Calculated properties

* Mn1 O6 Ta1 Zn2 (space group P1): r2SCAN+U and HSE06 largest thickness-shear coupling k² 4.0 %, max. e31,f (clamped film) 1.57 C m⁻², maximum energy harvesting figure of merit 7.9 GPa